Pr4GaGe3 (Pmm2) by r2SCAN, for the best-conducting or the mean polarisation (remark: above a zero of ε1 at 1.21 eV that is too damped to count) -> ħω_p of the lowest plasmon (most conductive polarisation or polarisation average) 13.70 eV
monoclinic Sc4GeTe4 (C2/m) by Boltzmann equation in r2SCAN (remark: without scattering by electrons) -> max-to-min anisotropy ratio of the phonon thermal conductivity at 300 K from r²SCAN BTE calculations 1.65, lowest directional κ_L at 300 K (r2SCAN, phonon BTE) 3.79 W m⁻¹ K⁻¹, orientation-averaged phonon thermal conductivity at 300 K from r²SCAN Boltzmann transport calculations 4.64 W m⁻¹ K⁻¹, direction-averaged κ_L (r2SCAN, 300 K, 20 nm grains) 1.63 W m⁻¹ K⁻¹
hexagonal Bi3(TeO6)(BO3) (P6_3) by HSE06 hybrid DFT -> calculated direct band gap 4.24 eV, mass per unit volume 7.59 g/cm^3, E_hull (compound itself excluded from the hull) -45 meV atom⁻¹
zinc-blende MgTe by r2SCAN, without spin-orbit coupling, over all directions -> electron effective mass 0.21 m0
triclinic Ba6YMn(BO3)6 (P-1) by Boltzmann equation in r2SCAN+U -> relative contribution of phonon coherences to the lattice thermal conductivity at 300 K (BTE, r2SCAN+U) 13.10 %, mean relative phonon linewidth at 300 K (BTE, r2SCAN+U) 2.31 %
triclinic bismuth mercury iodide BiHg2I2 (P-1) by r2SCAN+rVV10 -> bulk elastic modulus 17 GPa
orthorhombic Al4GeO7 (Pmn2_1) by r2SCAN meta-GGA -> net magnetic moment μ 0.00 μB per atom
hexagonal Pd2SbTe (P-6m2) by G0W0@r2SCAN -> G0W0 quasiparticle lifetime of electrons 2 eV above the Fermi level 6.1 fs, hot-electron inelastic mean free path at 2 eV calculated with G0W0 4.1 nm, hot-electron inelastic mean free path at 5 eV calculated with G0W0 2.2 nm, G0W0 quasiparticle lifetime of holes 2 eV below the Fermi level 8.5 fs, hole IMFP at 2 eV (G0W0) 3.6 nm
orthorhombic SrGeOSe2 (P2_12_12_1) by r2SCAN+rVV10 -> shear modulus 18 GPa, tensile modulus 45 GPa
orthorhombic As2S5 (Fdd2) by perturbation theory (r2SCAN) -> ion-clamped dielectric constant passed to AMSET 5.4
Li2ZnSe2 (P3m1) by G0W0 with spin-orbit coupling -> calculated bandgap energy 3.00 eV
orthorhombic manganese cobalt germanide Mn6Co5Ge (Pmmm) by r2SCAN meta-GGA -> V/N 12.0 Å^3/atom